DFT results

tetragonal BaAgSeF (P4/nmm, #129), under uniaxial strain of +3% in the [100] direction, other dimensions fixed / DFT-HSE06 / mean NN distance 2.712 Å / shortest Ba nearest-neighbour distance 2.650 Å / largest Ba–ligand distance in the first coordination shell 2.697 Å
rhombohedral ordered SnS<sub>0.25</sub>Se<sub>0.25</sub>Te<sub>0.5</sub> (R3m, #160), +2.4% equibiaxial strain in (11-20) / DFT-r2SCAN (remark: doubtful: the cells may differ in a second way, such as a distortion that only some of them made, so their differences needn't come from the stated change) / mean NN distance 2.920 Å / shortest Se nearest-neighbour distance 2.879 Å / largest Se–ligand distance in the first coordination shell 3.392 Å